Calculated properties

With PBEsol ΔSCF on r2SCAN+rVV10 geometries, we obtain for a surface Al atom (bonded to 3 N, and to C of the adsorbate; 1.7 Å below the adsorbate-free surface's top heavy atom; Al-N 1.90 to 1.91 Å, Al-adsorbate C 2.08 Å) beside intact adsorbed GaMe3 on AlN(0001) slab with three F adatoms per four first-layer Al atoms (θ = 1.00 nm⁻²) (remark: its lab check passed, but had no case like this; the slab has an unscreened polarization field; the slab's own field lowers the top's lines by roughly 0.55 eV against the substrate's; at best metastable, as a reacted form is lower; a bond of the surface opens) an Al 2p3/2 chemical shift referenced to the substrate's own Al 2p3/2 line of -0.14 eV.